DFT results

HZO in Pc, no. 7, Si$_{Hf}$ defect, N↑ − N↓ equivalent to 1 μB at q = -1 and 0 μB at q = -2
functional: DFT (r2SCAN)
remark: a lower electronic state was found; the host also self-traps holes; such values missed their lab check
PL band width W(0 K) for hole capture by the -2 state: 0.59 eV

diamond (carbon), Na$_{C}$ defect, N↑ − N↓ equivalent to 3 μB at q = 0 and 2 μB at q = -1
functional: DFT (r2SCAN)
remark: the spin is unsure; such values missed their lab check
free-to-bound emission linewidth at 0 K (electron capture in charge state 0): 0.04 eV
PL band width W(0 K) for hole capture by the -1 state: 0.12 eV

monoclinic hafnium oxide, Sr$_{Hf}$-V$_{O}$ complex, 3-coordinate O site, mean O–Hf bond length 2.08 Å, spin-only moments 0 μB (charge +2) and 1 μB (charge +1), charge +1 in a higher-lying local minimum
functional: HISS
remark: one charge is never the lowest (negative U); such values missed their lab check
free-to-bound emission linewidth at 0 K (electron capture in charge state +2): 0.51 eV

alpha-alumina in R$\bar{3}$c, no. 167, Ga$_{Al}$-V$_{O}$ complex, N↑ − N↓ equivalent to 1 μB at q = -1 and 0 μB at q = -2
functional: DD-r2SCAN
remark: such values missed their lab check
PL band width W(0 K) for hole capture by the -2 state: 0.64 eV

β-Ga2O3 in C2/m, Bi on Ga's site, on the Ga site with 6 O neighbours at a mean 2.00 Å, net spin 1 μB at charge +1 and 0 μB at charge 0
functional: DFT (r2SCAN)
remark: such values missed their lab check
free-to-bound emission linewidth at 0 K (electron capture in charge state +1): 0.51 eV

wurtzite aluminum nitride in P6$_{3}$mc, no. 186, Ag$_{Al}$ defect, N↑ − N↓ equivalent to 1 μB at q = -1 and 0 μB at q = -2
functional: hybrid DFT (HSE06)
remark: such values missed their lab check
free-to-bound emission linewidth at 0 K (electron capture in charge state -1): 0.46 eV

diamond cubic silicon in Fd$\bar{3}$m, no. 227, Ge$_{Si}$-Zn$_{Si}$ complex, N↑ − N↓ equivalent to 2 μB at q = 0 and 1 μB at q = -1
functional: HISS
remark: the spin is unsure; such values missed their lab check
free-to-bound emission linewidth at 0 K (electron capture in charge state 0): 0.15 eV
PL band width W(0 K) for hole capture by the -1 state: 0.14 eV

monoclinic zirconia in P2$_{1}$/c, no. 14, N$_{O}$ defect, 3-coordinate O site, mean O–Zr bond length 2.09 Å, spin-only moments 1 μB (charge +2) and 0 μB (charge +1), charge +2 in a higher-lying local minimum
functional: DFT (r2SCAN)
remark: one charge is never the lowest (negative U); such values missed their lab check
free-to-bound emission linewidth at 0 K (electron capture in charge state +2): 0.59 eV

β-Si3N4 in P63/m, C on Si's site next to a vacancy of N, on the N site with 3 Si neighbours at a mean 1.74 Å, net spin 1 μB at charge 0 and 0 μB at charge -1, in a metastable form at charge 0
functional: DD-r2SCAN
remark: such values missed their lab check
free-to-bound emission linewidth at 0 K (electron capture in charge state 0): 0.63 eV
PL band width W(0 K) for hole capture by the -1 state: 0.77 eV

monoclinic IGZO in P2/m, no. 10, N$_{O}$-Zn$_{Ga}$ complex, ordered cations, at the O site with nearest neighbours 2 Ga + 2 Zn (d$_{avg}$ = 2.03 Å), spin moment 1 μB in the -1 charge state and 0 μB in the -2 charge state
functional: DD-r2SCAN
remark: the pair isn't bound at some charges; such values missed their lab check
PL band width W(0 K) for hole capture by the -2 state: 0.42 eV

alpha-quartz GeO2 in P3121, Mg on Ge's site, net spin 4 μB at charge +2 and 3 μB at charge +1, in a metastable form at charge +2 and +1
functional: DD-r2SCAN
remark: the same atoms are lower as another defect; such values missed their lab check
free-to-bound emission linewidth at 0 K (electron capture in charge state +2): 0.54 eV